First-principles data

SevenNet-l3i5 (machine-learned potential) run on Sc₅CoGa₄ in P4/mmm, #123 finished: lowest zone-center optical phonon frequency (negative if imaginary) = 15.07 1/cm
MACE-MPA-0 (machine-learned potential) run on CoNi₂Zn in I4/mmm, #139 finished: lowest zone-center optical phonon frequency (negative if imaginary) = 161.8 1/cm
GGA-PBEsol run on CaTi₂WO₈ in C2/m, #12 (remark: doubtful: two programs disagree under PBEsol) finished: lowest zone-center optical phonon frequency (negative if imaginary) = 68.04 1/cm
MACE-MPA-0 (machine-learned potential) run on Mn₂Te₃ in P6₃/mcm, #193 finished: lowest zone-center optical phonon frequency (negative if imaginary) = 61.23 1/cm
PET-OMat-S (machine-learned potential) run on Rh3Ga in Pm-3m finished: lowest zone-center optical phonon frequency (negative if imaginary) = 131.3 1/cm
PET-OMAD-S+D3(BJ) (machine-learned potential) run on Cs₂HgClBr₃ in Immm, #71 finished: lowest zone-center optical phonon frequency (negative if imaginary) = 30.60 1/cm
GGA-PBEsol run on TaNb4 in I4/m finished: lowest zone-center optical phonon frequency (negative if imaginary) = 123.6 1/cm
SevenNet-l3i5 (machine-learned potential) run on YPt2Ge2 in P4/nmm (remark: doubtful: it relaxed to a cell whose proportions differ from the given one's by over 8%) finished: lowest zone-center optical phonon frequency (negative if imaginary) = 39.04 1/cm
PET-MAD-S 1.6+D3(BJ) (machine-learned potential) run on Ga₃Al₂SbN₃As₃ in P31m, #157 finished: lowest zone-center optical phonon frequency (negative if imaginary) = 14.48 1/cm
PET-OMAD-S (machine-learned potential) run on Pd3AgCu2 in P-3m1 finished: lowest zone-center optical phonon frequency (negative if imaginary) = 49.82 1/cm
GGA-PBEsol run on Ca₂Pd in P-62m, #189 finished: lowest zone-center optical phonon frequency (negative if imaginary) = 54.40 1/cm
GGA-PBEsol run on ordered Ba₀.₅Sr₀.₅Ge in Pmc2₁, #26 finished: lowest zone-center optical phonon frequency (negative if imaginary) = 57.73 1/cm
GGA-PBEsol run on Ag₂SbTe₂Se in Cmc2₁, #36 finished: lowest zone-center optical phonon frequency (negative if imaginary) = 18.64 1/cm
GGA-PBEsol run on Fr₂Zn₂Te₃ in C2/m, #12 finished: lowest zone-center optical phonon frequency (negative if imaginary) = -28.98 1/cm
MACE-MPA-0 (machine-learned potential) run on Mg2NiCu in Fm-3m finished: lowest zone-center optical phonon frequency (negative if imaginary) = 106.6 1/cm
PET-MAD-S 1.6 (machine-learned potential) run on In2Al3P4Sb in R3m finished: lowest zone-center optical phonon frequency (negative if imaginary) = 42.20 1/cm